Simulation summary

r²SCAN run on amorphous In-Ga-Zn oxide (In:Ga:Zn = 1:3:6), Zn atom (bonded to 4 O; 2.86 Å from the defect) at an O vacancy holding one H (charge -1; as H on metal; the missing O was bonded to 2 Ga and 1 Zn; nearest metals Ga at 1.8 Å, Zn at 2.0 Å, Ga at 2.4 Å, Zn at 2.5 Å and Zn at 3.1 Å) (remark: such values missed their lab check; a learned potential made the glass; it may ionize in a larger cell; metals trap two of the electrons, and in HSE06 such forms are almost never as stable as charge +1) finished: C_Q (e²qQ/h) of ⁶⁷Zn = -19.6 MHz, quadrupolar asymmetry = 0.47
scalar-relativistic ωB97M-V run on F–Na pair (neutral atoms, isolated), ΔE = E_pair − ΣE_atom, lowest electronic state identified (remark: not checked against measurements) finished: pair potential V(r) at r = 0.8 Å = 58.24 eV, pair potential V(r) at r = 0.9 Å = 41.16 eV, pair potential V(r) at r = 1 Å = 27.22 eV, pair potential V(r) at r = 1.1 Å = 16.06 eV, pair potential V(r) at r = 1.2 Å = 7.932 eV, pair potential V(r) at r = 1.3 Å = 2.664 eV
binary-encounter-Bethe (BEB) theory on Hartree-Fock orbitals with an ωB97M-V threshold run on gaseous SiCl4(PMe3), name: tetrachloro(trimethylphosphine)silicon (remark: not checked against measurements) finished: total electron ionization (EI) cross-section maximum = 26.5 Å², energy of the electron-impact ionisation cross-section maximum = 71 eV
rev-vdW-DF2 run on CF2 on C-precovered Ru(0001) (3.9 C/nm²), lateral cell area: 1.02 nm² (remark: the search may have missed a lower arrangement of the layer) finished: Bader charge on the adsorbate (net) = -0.41 e, change in work function due to adsorption = 0.14 eV, maximum harmonic vibrational wavenumber of the adsorbate = 1052 cm⁻¹
transition-state theory on HSE06-D3(BJ)//r2SCAN+rVV10 run on p(2×2) asymmetric-dimer reconstruction of bare Si(100), etch step CCl4(g) → CCl (on 3 Si) + 3 Cl (each on 1 Si), with the surface's Si-Si parted (CCl4 breaking its C-Cl bond), A = 1.18 nm² per surface cell (remark: not checked against measurements) finished: log10 of the rate of passing over the activation barrier in s⁻¹ per available site, gas reactant at 1 Torr, 600 °C = 3.8, log₁₀ k at 25 °C (k in s⁻¹, from the initial state) = 11.3, log₁₀ k at 250 °C (k in s⁻¹, from the initial state) = 11.8, log₁₀ k at 600 °C (k in s⁻¹, from the initial state) = 12.0
HSE06-D3//r2SCAN+rVV10 run on phenol adsorbed on fluorinated α-Al2O3(0001), with 15.3 bridging F per nm², not dissociated, surface concentration 0.73E14 cm-2 (remark: not checked against measurements) finished: E_slab+ads − E_slab − E_ads,free = -0.52 eV
r2SCAN+rVV10 run on CH2-bridged OSG (SiCOH) with CH2 at 25% of the bridging sites (modeled as Si32C16O48H32), one Ne atom, at rest in the lowest-energy site of one cell, centered 2.33 Å from the nearest atom of the pristine glass, shortest contact Ne–H 2.45 Å (remark: the glass is a bond-switching model) finished: Bader charge on Ne = -0.02 e, greatest distance moved by any atom of the glass = 0.15 angstrom, deformation energy of the glass = 0.00 eV
r2SCAN on r2SCAN+rVV10 geometries run on β-Si3N4(0001) termination carrying 6.0 NH2 + 6.0 NH per nm², C atom (in C6O6W; bonded to O and W, and to N of the surface) of reacted W(CO)6 (turned into C6H2NO6W (with NH2 from the slab, on Si)), θ = 0.67 nm⁻² (remark: other products may be lower) finished: ground-state Bader charge of C = 1.07 e
r2SCAN+rVV10 run on Si2Cl6 on clean Cu(111), not dissociated, surface concentration 1.14E14 cm-2 (remark: at best metastable, as a reacted form is lower in r2SCAN+rVV10) finished: shortest nonbonded Cl···Cu distance between adsorbate Cl and surface Cu = 3.11 angstrom, largest adsorption-induced change in Si-Si bond length = 0.035 angstrom, largest change in Si-Cl bond length on adsorption = 0.008 angstrom
transition-state theory on HSE06-D3(BJ)//r2SCAN+rVV10 run on amorphous SiO2 surface with an OH density of 4.1 nm⁻², reaction CCTBA → Co2(CO)5(C6H10)* + CO (CCTBA = dicobalt hexacarbonyl tert-butylacetylene), supercell area 1.45 nm², p_gas = 10 Pa (remark: not checked against measurements; its electronic state is in doubt; one patch of a glass that a learned potential made; the slab has a lower form) finished: Arrhenius-form activation energy for release of the gaseous product from the surface at 250 °C = 0.18 eV, log10 of the rate coefficient for desorption of the gaseous product in s⁻¹ at 250 °C = 12.2
r2SCAN with HSE06 band edges + a polaron self-interaction correction run on B1 MgO, Be at the Mg position (remark: such peaks were too low in GaN) finished: emission peak energy for radiative electron capture in charge state +1 = 4.44 eV
r2SCAN + transition-state theory run on interstitial H in amorphous InGaZnO4 (cooling rate of 3 × 10¹² K/s), independent structural model 4 with 168 atoms (remark: a learned potential made the glass; not checked against measurements) finished: ratio of proton to deuteron diffusion coefficients at 100 °C = 1.9, ratio of proton to deuteron diffusion coefficients at 200 °C = 1.6, ratio of proton to deuteron diffusion coefficients at 300 °C = 1.4, ratio of proton to deuteron diffusion coefficients at 400 °C = 1.3